According to r2SCAN+rVV10, Hg5Se4Te [R3m] has a calculated band gap of 0.00 eV.
At the DFT (r2SCAN) level, rhombohedral Na2MoBr6 [R-3] (-4.5% uniaxial deformation along [11-20]) shows a calculated band gap of 0.00 eV.